crystal; space group; method; ΔH_mix relative to HfSSe (P21/m) and HfSTe (P21/m) [meV/atom]
monoclinic Hf2S2TeSe; Pm, #6; PBE+D3(BJ); 4.485